r²SCAN predicts that substitutional S on the Ni sublattice at the Σ5 (310)/[001] STGB in fluorite NiSi2 (X_Ni substitutional at the GB, distance to GB plane 0.2 Å, one X atom per 0.92 nm²) (remark: not checked against measurements) has a solute binding energy relative to a substitutional site in bulk NiSi2, negative if bound of -2.43 eV. r²SCAN predicts that Cl substituting for Si at the coincidence interface of Si-terminated NiSi2(111) with Ti-terminated TiN(111) (one solute per 0.88 nm² of interface, lattice-matched at 7:12 surface cells with a 10.9° twist, mismatch strain of -2.8% and -2.8% taken up by TiN) (remark: not checked against measurements; an idealized interface, with no sites tried inside the TiN) has a minimum segregation energy over all sites, relative to a substitutional site in bulk NiSi2 (negative if bound) of -1.53 eV.